Simulation summary

compound; symmetry; system; functional; remark; result
CH3CH(CH2)CH3(a) → CH3CH(CH)CH3(a) + H(a) on CoAl(110)-Al/Co; -; -; optB88-vdW//rev-vdW-DF2; not checked against measurements; reaction energy for separately adsorbed reactants and products -0.38 eV
the gas-phase oxidative addition RhCl(PF3)2 + SiH2Cl2 → Rh(SiH2Cl)Cl2(PF3)2; -; -; ωB97M-V//ωB97X-D3(BJ); this method missed its lab check on activation energies; activation enthalpy at 298 K relative to the separated reactants on the singlet surface -37.3 kJ mol⁻¹
cyclo[CH(SiH2)CHCHCHCH] adsorbed on Ni/Si-terminated NiSi(010) (axes b < a < c); -; -; optB88-vdW//rev-vdW-DF2; the same calculation in rev-vdW-DF2 missed its lab check; formation energy (gas-phase references: SiH4, CH4, H2) 3.48 eV
*C2H5 + *O → *C2H4 + *OH on Pt(111); -; -; rev-vdW-DF2; this method missed its lab check; ΔE‡ from the separately adsorbed reactants 1.19 eV
Ru(0001)-(2×2) with 0.25 ML of O in hcp sites; -; "Cl atom (bonded to Hf, and to Ru of the surface; one of 2 alike) of intact adsorbed HfCl4, surface concentration Γ = 0.99 nm⁻²"; RPBE ΔSCF on r²SCAN+rVV10 geometries; its lab check passed, but had no case like this; Cl 2p3/2 binding energy (referenced to the Fermi level, calibrated to one measured line) 198.63 eV
PtSi (platinum silicide); Pnma, #62; (110) surface, outer planes as cut: Si/Si/Pt2/Si at depths of 0.0/0.4/1.0/1.5 Å, axes: 5.7 × 3.6 × 6.0 Å; rev-vdW-DF2; not checked against measurements; "surface energy (at mid-range chemical potentials) 1.6 J/m²; surface energy (Si-poor limit) 1.7 J/m²; surface energy (Si-rich limit) 1.4 J/m²"
4H-silicon carbide; P63mc, #186; nitrogen–oxygen defect pair (N_{C}–O_{C}), most favourable atomic arrangement for each defect charge; HSE06 hybrid DFT; "the pair may not be bound; not checked against measurements"; "relaxation volume ΔV_rel of the +2 charge state, Fermi energy at the valence band edge -1.1 Å3; relaxation volume for q = +2, EF at the CBM -0.4 Å3; ∂E^f/∂ε_biax, (001) plane, tensile ε > 0, q = +2, EF = VBM -101 meV/%; dE_f/dε for uniaxial stress ∥ [100] (ε > 0 in tension, q = +2, EF = E_VBM, min. over orientations) -107 meV/%; formation energy change per unit tensile strain under [100] uniaxial stress, highest value over orientations, q = +2, EF at the valence band maximum 41 meV/%"
gaseous PdH⁻; -; singlet, anion of: palladium monohydride; ωB97X-D3(BJ); -; d(Pd–H) 1.554 Å